trigonal yttrium magnesium indium germanide YMgInGe2 (P3m1) | r²SCAN | resistivity times mean free path along worst axis 134 ×10⁻¹⁶ Ω m²
ZrPd6Te (P4/mmm) | r²SCAN | mean Bader charge (Zr) 1.83 e | mean Bader charge (Pd) -0.33 e | mean Bader charge (Te) 0.16 e